Formula & Symmetry & Case & Functional & Remark & Calculated band gap [eV] & measured \\
\hline
orthorhombic silicon diarsenide & - & - & HSE06 hybrid DFT & - & 1.50 & - \\
Sr10MnRu4O20 & I4/mmm & - & HSE06 hybrid DFT & - & 0.00 & - \\
strontium platinum oxide (SrPt$_3$O$_6$) & Cmmm & - & HSE06 hybrid DFT & - & 0.95 & - \\
ordered Mg$_{0.5}$Zn$_{0.5}$O & I-42d & - & DD-r²SCANH with spin-orbit coupling & - & 5.20 & Mg0.5Zn0.5O (alloy): band gap 4.5 eV (film) \\
zinc aluminum oxide (ZnAl$_{10}$O$_{16}$) & R3m & - & r²SCAN+rVV10 & - & 5.32 & - \\
barium magnesium tantalum oxide & P-3m1 & - & DD-r²SCANH with spin-orbit coupling & - & 5.75 & - \\
Pr$_2$C$_2$Te & C2/c & - & HSE06 hybrid DFT & 4f levels left out & 0.00 & - \\
alpha-Ga$_4$GeO$_8$ & C2/m & - & r2SCAN meta-GGA & - & 3.06 & - \\
AgAlSiSe$_4$ & I-4 & - & HSE06 hybrid DFT & - & 3.15 & - \\
ordered Hf$_{0.5}$Ti$_{0.5}$Si$_2$ & Amm2 & - & r2SCAN meta-GGA & - & 0.00 & - \\
Mg$_2$InSbO$_6$ & R3 & - & HSE06 hybrid DFT & - & 4.16 & - \\
In2Te3 & Cc & - & HSE06 hybrid DFT & - & 1.31 & In2Te3 (defect zincblende, F-43m): band gap 1.12 eV \\
yttrium trifluoride & P-3c1 & - & HSE06 hybrid DFT & - & 10.02 & - \\
β-TaON & P21/c & start: r²SCAN & GW (G0W0 from r²SCAN) & - & 3.07 & band gap 2.5 eV \\
GdTiTaO6 & P312 & - & HSE06 hybrid DFT & - & 5.08 & - \\
lithium zinc indium telluride (LiZn$_2$InTe$_4$) & I-42m & - & HSE06 hybrid DFT & - & 2.26 & - \\